First-principles data

formula	system	functional	remark	bond dissociation energy at 0 K [eV]
gas-phase dissociation BBr3(SMe2) → BBr2(SMe2) + Br	-	B2GP-PLYP-D3(BJ)//ωB97X-D3(BJ)	not checked against measurements	3.93
bond breaking in a free NI molecule to give neutral N and I atoms	-	PBE0-D3(BJ)//ωB97X-D3(BJ)	not checked against measurements	1.83
gas-phase dissociation MgCl(NEt2) → MgCl + NEt2	-	r²SCAN-D4//ωB97X-D3(BJ)	not checked against measurements	2.75
reaction GeCl2(C2H4)(g) → GeCl2(g) + C2H4(g)	-	PBE0-D3(BJ)//ωB97X-D3(BJ)	not checked against measurements	0.32
gas-phase dissociation i-C3F7I → CF3CFI + CF3	parent molecule: heptafluoro-2-iodopropane	PBE0-D3(BJ)//ωB97X-D3(BJ)	not checked against measurements	3.47
POBr2 → POBr + Br (gas phase)	-	B2GP-PLYP-D3(BJ)//ωB97X-D3(BJ)	not checked against measurements	1.06
reaction TiF2(OH)(g) → TiF2(g) + OH(g)	-	ωB97M-V//ωB97X-D3(BJ)	not checked against measurements	5.13
the gas-phase dissociation SiH4 → SiH3 + H	-	PBE0-D3(BJ)//ωB97X-D3(BJ)	not checked against measurements	3.70
gas-phase dissociation SbCl2(NHMe) → SbCl(NHMe) + Cl	-	CCSD(T)//ωB97X-D3(BJ)	not checked against measurements	3.50
SiH(OSiH3) → Si(OSiH3) + H (gas phase)	-	r²SCAN-D4//ωB97X-D3(BJ)	not checked against measurements	3.00
SiH(OH) → Si(OH) + H (gas phase)	-	PBE0-D3(BJ)//ωB97X-D3(BJ)	not checked against measurements	2.97
the gas-phase dissociation GeF3(OH) → GeF2(OH) + F	-	CCSD(T)//ωB97X-D3(BJ)	not checked against measurements	5.49
reaction BF3(OH2)(g) → BF3(g) + H2O(g)	-	ωB97M-V//ωB97X-D3(BJ)	not checked against measurements	0.32
GeO2 → GeO + O (gas phase)	-	r²SCAN-D4//ωB97X-D3(BJ)	not checked against measurements	3.15
Si(O)H → SiO + H (gas phase)	-	CCSD(T)//ωB97X-D3(BJ)	not checked against measurements	0.89
gas-phase dissociation HMe-amd → CH3NC(CH3)NH + CH3	parent molecule: N,N'-dimethylacetamidine	r²SCAN-D4//ωB97X-D3(BJ)	not checked against measurements	3.01
the gas-phase dissociation dmap → (CH3)2NCH2CHCH3 + O	parent molecule: 1-dimethylamino-2-propoxyl radical	r²SCAN-D4//ωB97X-D3(BJ)	not checked against measurements	4.22
the gas-phase dissociation CHBr3 → CHBr2 + Br	-	r²SCAN-D4//ωB97X-D3(BJ)	not checked against measurements	2.40
gas-phase dissociation Ru(iPrCp) → Ru + iPrCp	-	ωB97M-V//ωB97X-D3(BJ)	not checked against measurements; an atom's spin-orbit lowering may be too small	3.30
gas-phase dissociation LaCl3(NHMe2) → LaCl3 + HNMe2	-	PBE0-D3(BJ)//ωB97X-D3(BJ)	not checked against measurements	1.42
RuCl4 → RuCl3 + Cl (gas phase)	-	PBE0-D3(BJ)//ωB97X-D3(BJ)	not checked against measurements; a ground state's spin is unsure	2.44
reaction SnH2(C2H4)(g) → SnH2(g) + C2H4(g)	-	ωB97M-V//ωB97X-D3(BJ)	not checked against measurements	0.51
the gas-phase dissociation ZrMeCl3 → ZrMeCl2 + Cl	-	ωB97M-V//ωB97X-D3(BJ)	not checked against measurements	5.10
gas-phase dissociation TiCp(OMe) → TiCp + OCH3	-	r²SCAN-D4//ωB97X-D3(BJ)	not checked against measurements; a ground state's spin is unsure	4.91
bond breaking in a free CoS molecule to give neutral Co and S atoms	-	B2GP-PLYP-D3(BJ)//ωB97X-D3(BJ)	not checked against measurements	3.09
reaction Ni(CO)(PF3)(g) → Ni(PF3)(g) + CO(g)	-	B2GP-PLYP-D3(BJ)//ωB97X-D3(BJ)	not checked against measurements	2.13
gas-phase dissociation SiH3(SMe) → SiH2(SMe) + H	-	PBE0-D3(BJ)//ωB97X-D3(BJ)	not checked against measurements	3.59
gas-phase dissociation BMe(OtBu) → BMe + OtBu	-	r²SCAN-D4//ωB97X-D3(BJ)	not checked against measurements	4.96
gas-phase dissociation Ta(NEtMe)2 → Ta(NEtMe) + NEtMe	-	ωB97M-V//ωB97X-D3(BJ)	not checked against measurements	3.92
gas-phase dissociation SiMe(OH)2 → SiMe(OH) + OH	-	B2GP-PLYP-D3(BJ)//ωB97X-D3(BJ)	not checked against measurements	3.95
gas-phase dissociation Co(CO)2(NO)(CNMe) → Co(CO)2(CNMe) + NO	CNMe: methyl isocyanide	r²SCAN-D4//ωB97X-D3(BJ)	not checked against measurements	2.59
the gas-phase dissociation AlH2(vinyl) → AlH2 + C2H3	-	CCSD(T)//ωB97X-D3(BJ)	not checked against measurements	3.90